{"formula": "H-terminated Si(001)-(2×1) under +3.0% in-plane strain", "case": "reaction PH3(g) + H* → PH2* + H2(g) (exchange with a surface group; the two bonds swap partners) at a surface Si atom, surface cell area 2.51 nm²", "xc": "RPBE//r2SCAN+rVV10", "remark": "not checked against measurements", "activation barrier (from the adsorbed state) [eV]": 2.09, "transition-state energy (relative to the separated reactants) [eV]": 2.28, "reverse barrier (from the adsorbed products) [eV]": 2.34, "overall barrier (largest rise from any state to a later one, desorption included) [eV]": 2.28}